Simulation summary

| compound | system | theory | remark | result |
|---|---|---|---|---|
| polar Pca2₁ phase of ZrO2 with 3.12 cat.% La and H on 1.56% of anion sites | zero pressure, single Zr31LaO63H SQS realization, uniform (no nucleation or domain walls) switching via Pbcm with through-plane O displacement past the cations | PBEsol | not checked against measurements | polarization switching barrier 133.4 meV per formula unit; relative energy of the reversed state (initial state = 0, dopants not redistributed) -0.1 meV per formula unit; ferroelectric polarization Ps along c, half of the total reversal 2P_s 65.9 μC/cm² |
| Mg/Hf co-substituted wurtzite-type AlN with cation fractions x_Mg = 12.5% and x_Hf = 12.5% and the dopants fully segregated to every second cation plane normal to [0001] | free of stress, Al36Mg6Hf6N48 per cell, coherent 180° polarization switching through the hexagonal layered form | r2SCAN | not checked against measurements | polarization switching barrier 151.8 meV per formula unit; relative energy of the reversed state (initial state = 0, dopants not redistributed) 0.0 meV per formula unit; ferroelectric polarization Ps along c, half of the total reversal 2P_s 123.8 μC/cm² |
| polar orthorhombic (Pca21) Hf0.75Zr0.25O2 with La on 6.25% of the cation sites and compensating vacancies on 1.56% of the O sites | stress-free, one quasi-random Hf23Zr7La2O63 cell, uniform polarization reversal with oxygen crossing the cation planes, through Pbcm | HSE06 on r²SCAN+rVV10 geometries | not checked against measurements | polarization switching barrier 172.3 meV per formula unit |
| polar orthorhombic (Pca21) Hf0.5Zr0.5O2 with Mg on 6.25% of the cation sites and compensating vacancies on 3.12% of the O sites | (111) film at 0% biaxial strain, one quasi-random Hf15Zr15Mg2O62 cell, uniform polarization reversal through the tetragonal structure | LDA | not checked against measurements; the tetragonal structure is distorted | polarization switching barrier 26.9 meV per formula unit; relative energy of the reversed state (initial state = 0, dopants not redistributed) 6.3 meV per formula unit; ferroelectric polarization Ps along c, half of the total reversal 2P_s 47.6 μC/cm² |
| Cd-doped wurtzite ZnS with Cd on 25% of cation sites | zero stress, single Zn36Cd12S48 SQS, homogeneous polarization switching via the nonpolar h-BN-like phase | r²SCAN+rVV10 | not checked against measurements | polarization switching barrier 303.6 meV per formula unit; relative energy of the reversed state (initial state = 0, dopants not redistributed) 0.3 meV per formula unit; ferroelectric polarization Ps along c, half of the total reversal 2P_s 61.1 μC/cm² |
| Ti-substituted Pca2₁ HfO2, 6.25% of cation sites | 0% biaxially strained (001) film, disorder represented by a single Hf30Ti2O64 SQS, concerted polarization flip, polar and spacer layers exchanging roles | r²SCAN+rVV10 | not checked against measurements | polarization switching barrier 51.8 meV per formula unit; relative energy of the reversed state (initial state = 0, dopants not redistributed) 0.0 meV per formula unit; ferroelectric polarization Ps along c, half of the total reversal 2P_s 53.9 μC/cm² |
| wurtzite ZnO with Sn on 2.08% of the cation sites and compensating vacancies on 2.08% of the cation sites | stress-free, one quasi-random Zn46SnO48 cell, uniform polarization reversal through the layered hexagonal structure | r2SCAN | not checked against measurements | polarization switching barrier 86.8 meV per formula unit; relative energy of the reversed state (initial state = 0, dopants not redistributed) 0.0 meV per formula unit; ferroelectric polarization Ps along c, half of the total reversal 2P_s 80.2 μC/cm² |
| Ca,Ta-codoped polar orthorhombic Hf0.5Zr0.5O2 (Pca2₁) with 3.12% Ca and 6.25% Ta on the cation sites | zero pressure, single Zr15Hf14Ta2CaO64 SQS realization, uniform (no nucleation or domain walls) switching via Pbcm with through-plane O displacement past the cations | LDA | not checked against measurements | polarization switching barrier 144.2 meV per formula unit; relative energy of the reversed state (initial state = 0, dopants not redistributed) -0.4 meV per formula unit; ferroelectric polarization Ps along c, half of the total reversal 2P_s 66.5 μC/cm² |
| wurtzite AlN with B on 8.33% of the cation sites and Y on 8.33% of the cation sites | stress-free, one quasi-random Al40B4Y4N48 cell, lowest unconstrained path found for polarization reversal in 48 formula units | HSE06 on r²SCAN+rVV10 geometries | not checked against measurements | polarization switching barrier 68.5 meV per formula unit |
| wz-AlN:Zn,Ge with 4.17% Zn and 4.17% Ge as percentages of all cation sites | zero stress, single Al44Zn2Ge2N48 SQS, homogeneous polarization switching via the nonpolar h-BN-like phase | HSE06 on r²SCAN+rVV10 geometries | not checked against measurements | polarization switching barrier 252.9 meV per formula unit |
| polar orthorhombic (Pca21) HfO2 with In on 6.25% of the cation sites and compensating vacancies on 1.56% of the O sites | (111) film at +2% biaxial strain, one quasi-random Hf30In2O63 cell, uniform polarization reversal with oxygen crossing the cation planes, through Pbcm | r2SCAN | not checked against measurements | polarization switching barrier 208.7 meV per formula unit; relative energy of the reversed state (initial state = 0, dopants not redistributed) 13.1 meV per formula unit; ferroelectric polarization Ps along c, half of the total reversal 2P_s 72.8 μC/cm² |
| wurtzite Al0.75Sc0.25N doped with O (6.25% of anion sites), charge-compensated by cation vacancies (2.08% of cation sites) | (0001) layer under equibiaxial strain of -2%, one Al35Sc12N45O3 special quasi-random cell, domain-wall-free polarity inversion through the h-BN-like layered structure | LDA | not checked against measurements | polarization switching barrier 385.8 meV per formula unit; relative energy of the reversed state (initial state = 0, dopants not redistributed) 9.4 meV per formula unit |
| lanthanum-doped ZrO2 in the polar Pca2_1 phase, La on 6.25% of cation sites with compensating V_O on 1.56% of O sites | (001)-oriented film at +1% epitaxial strain, biaxial, one Zr30La2O63 special quasirandom structure, uniform switching through the Pbcm phase, oxygen ions passing through the cation planes | r2SCAN | not checked against measurements | polarization switching barrier 143.9 meV per formula unit; relative energy of the reversed state (initial state = 0, dopants not redistributed) 6.0 meV per formula unit; ferroelectric polarization Ps along c, half of the total reversal 2P_s 68.7 μC/cm² |
| polar orthorhombic (Pca21) HfO2 with Ca on 3.12% of the cation sites and Ta on 6.25% of the cation sites | stress-free, one quasi-random Hf29Ta2CaO64 cell, lowest unconstrained path found for polarization reversal in 32 formula units | PBEsol | not checked against measurements | polarization switching barrier 56.2 meV per formula unit |
| neodymium-doped HfO2 in the polar Pca2_1 phase, Nd on 6.25% of cation sites with compensating V_O on 1.56% of O sites | (111) thin film, -2% epitaxial strain, one Hf30Nd2O63 SQS supercell, lowest unconstrained path found for ferroelectric switching of 32 f.u. | r2SCAN | not checked against measurements | polarization switching barrier 33.1 meV per formula unit |
| polar orthorhombic (Pca21) Hf0.75Zr0.25O2 with uncompensated vacancies on 6.25% of the O sites | stress-free, one quasi-random Hf24Zr8O60 cell, uniform polarization reversal through the tetragonal structure | PBEsol | not checked against measurements | polarization switching barrier 78.7 meV per formula unit; relative energy of the reversed state (initial state = 0, dopants not redistributed) 10.6 meV per formula unit; ferroelectric polarization Ps along c, half of the total reversal 2P_s 56.7 μC/cm² |
| polar orthorhombic (Pca21) Hf0.5Zr0.5O2 with Ti on 12.5% of the cation sites | (001) film at 0% biaxial strain, one quasi-random Hf14Zr14Ti4O64 cell, uniform polarization reversal through the tetragonal structure | HSE06 on r²SCAN+rVV10 geometries | not checked against measurements; the tetragonal structure is distorted | polarization switching barrier 44.9 meV per formula unit |
| wz-GaN:Ca,Ge with 4.17% Ca and 4.17% Ge as percentages of all cation sites | zero pressure, single Ga44Ca2Ge2N48 SQS realization, lowest switching path found with all atoms free to move independently, 48 f.u. | LDA | not checked against measurements | polarization switching barrier 111.7 meV per formula unit |
| wz-Al0.67Sc0.33N:Ca,Ti with 8.33% Ca and 8.33% Ti as percentages of all cation sites | zero pressure, single Al24Sc16Ti4Ca4N48 SQS realization, lowest switching path found with all atoms free to move independently, 48 f.u. | HSE06 on r²SCAN+rVV10 geometries | not checked against measurements | polarization switching barrier 49.3 meV per formula unit |
| wz-GaN:Li,Si with 8.33% Li and 16.7% Si as percentages of all cation sites | zero stress, single Ga36Si8Li4N48 SQS, homogeneous polarization switching via the nonpolar h-BN-like phase | r2SCAN | not checked against measurements | polarization switching barrier 484.8 meV per formula unit; relative energy of the reversed state (initial state = 0, dopants not redistributed) -1.3 meV per formula unit; ferroelectric polarization Ps along c, half of the total reversal 2P_s 138.5 μC/cm² |
| polar orthorhombic (Pca21) HfO2 with Sr on 6.25% of the cation sites and compensating vacancies on 3.12% of the O sites | (001) film at -2% biaxial strain, one quasi-random Hf30Sr2O62 cell, uniform polarization reversal with the polar and spacer layers swapping roles | PBEsol | not checked against measurements | polarization switching barrier 78.0 meV per formula unit; relative energy of the reversed state (initial state = 0, dopants not redistributed) 65.6 meV per formula unit; ferroelectric polarization Ps along c, half of the total reversal 2P_s 52.1 μC/cm² |
| wz-AlN:Ca,Hf with 8.33% Ca and 8.33% Hf as percentages of all cation sites | (0001) layer under equibiaxial strain of -3%, one Al40Ca4Hf4N48 special quasi-random cell, domain-wall-free polarity inversion through the h-BN-like layered structure | r²SCAN+rVV10 | not checked against measurements | polarization switching barrier 591.5 meV per formula unit; relative energy of the reversed state (initial state = 0, dopants not redistributed) 19.0 meV per formula unit; ferroelectric polarization Ps along c, half of the total reversal 2P_s 138.7 μC/cm² |
| polar orthorhombic (Pca21) HfO2 with Tm on 6.25% of the cation sites and compensating vacancies on 1.56% of the O sites | stress-free, one quasi-random Hf30Tm2O63 cell, uniform polarization reversal with the polar and spacer layers swapping roles | r²SCAN+rVV10 | not checked against measurements; another path to the same state is lower | polarization switching barrier 98.7 meV per formula unit |
| wz-AlN:Ca,Zr with 16.7% Ca and 16.7% Zr as percentages of all cation sites | (0001) thin film, -1% epitaxial strain, one Al32Ca8Zr8N48 SQS supercell, lowest unconstrained path found for ferroelectric switching of 48 f.u. | r2SCAN | not checked against measurements | polarization switching barrier 23.6 meV per formula unit |